According to DFT-PBEsol, AuNiSn<sub>8</sub> [C222, no. 21] has a largest Au–ligand distance in the first coordination shell of 2.897 Å.
At the PBE+U level, KNiO<sub>4</sub>Ti [Pnma, no. 62] shows a cell length a of 9.426 Å, a unit cell dimension b of 2.937 Å and a lattice parameter c of 12.88 Å.